Calculated properties

[r2SCAN+rVV10] a-SiCN:H with 39 at.% H (modeled as Si36N22C28H54), reaction Si-N + H2S → Si-SH + H-N of one molecule with one Si-N bond, at one 1.71 Å bond picked for a low transition state, with the attacked Si bonded to 4 N, and the leaving N to 1 H and 2 Si at angles of 112° and 127° to the bond, at the transition state (remark: the glass is a bond-switching model; the attacked bond doesn't fully break; a higher saddle may lie on the way; the product is barely a minimum): Bader charge of the attacked Si = 3.00 e, Bader charge of the leaving N = -1.76 e, Bader charge of the molecule's S = -0.56 e, Bader charge of the transferred H = 0.46 e
[r2SCAN+rVV10] porous OSG (SiCOH) with CH3/Si = 2/3 (Si27C18O45H54 cell), reaction Si-CH3 + HCl → Si-Cl + CH4 of one molecule with one Si-CH3 bond, single typical site prior to adsorption: bond length 1.84 Å, Si to be attacked with 3 O and 1 C neighbors, departing C with 3 H and 1 Si neighbors at 111°, 111° and 112° to the bond (remark: the glass is a bond-switching model): Bader charge of the attacked Si = 3.17 e, Bader charge of the leaving C = -0.77 e